DFT results

We ran DFT-r2SCAN on TiN: the TiN(001) surface with 1 Hf, 1 N and 2 H added, structure 93dc1a and found that its relative energy (starting structure = 0) is -5.85 eV.

When the (111)-oriented copper surface with 2 Si and 2 H as extra atoms (structure no. 465629) is calculated with DFT-r2SCAN, the relative energy (starting structure = 0) is -0.50 eV.

When GaAs: GaAs with 3 As added, in charge state −1, structure 1abea5 is calculated with PBEsol, the relative energy (starting structure = 0) is 0.38 eV.

When Si: silicon with 1 C and 1 P added, and 3 Si removed, in charge state +1, structure b857c0 is calculated with PBEsol, the relative energy (starting structure = 0) is -0.39 eV.

We ran DFT-r2SCAN on Al2O3: α-Al2O3 with 1 C and 1 H added, and 1 Al and 2 O removed, in charge state +2, structure d49d94 and found that its relative energy (starting structure = 0) is -1.72 eV.

When GaN: GaN with 1 C, 1 Mg and 1 H added, and 1 Ga and 2 N removed, structure e5e0c2 is calculated with PBEsol, the relative energy (starting structure = 0) is -1.57 eV.

We ran DFT-r2SCAN on HfO2: the (−111) surface of monoclinic HfO2 with 1 N and 3 H added, and 2 O removed, structure 37db09 and found that its relative energy (starting structure = 0) is -1.90 eV.

We ran PBEsol on Ru: the Ru(0001) surface with 1 C, 2 N and 2 H added, structure 787f91 and found that its relative energy (starting structure = 0) is -3.81 eV.

We ran PBEsol on C: diamond with 1 B and 1 S added, and 4 C removed, structure 2dc042 and found that its relative energy (starting structure = 0) is -0.96 eV.

When SiO2: α-quartz with 1 F, 2 Ge and 2 O added, and 2 Si removed, in charge state −1, structure 1c4a4f is calculated with DFT-r2SCAN, the relative energy (starting structure = 0) is -3.11 eV.

When AlN: AlN with 3 H added, in charge state +1, structure 0e1eaa is calculated with PBEsol, the relative energy (starting structure = 0) is -0.84 eV.

We ran PBEsol on In2O3: In2O3 with 2 Ga, 1 O and 1 Si added, and 3 In removed, in charge state −1, structure 3cbe60 and found that its relative energy (starting structure = 0) is -0.27 eV.

When InSe: monolayer InSe with 2 O and 1 H added, and 1 In and 1 Se removed, structure 22c8c3 is calculated with DFT-r2SCAN, the relative energy (starting structure = 0) is -3.44 eV.

We ran PBEsol on ZrO2: monoclinic ZrO2 with 3 O removed, in charge state +1, structure 5251a6 and found that its relative energy (starting structure = 0) is 0.36 eV.

We ran PBEsol on SiC: 4H-SiC with 1 B, 2 C and 1 N added, and 1 Si removed, in charge state +1, structure 388cf9 and found that its relative energy (starting structure = 0) is -0.68 eV.

When InAs: the InAs(110) surface with 1 O and 1 Si added, structure 1bb8fd is calculated with PBEsol, the relative energy (starting structure = 0) is -0.70 eV.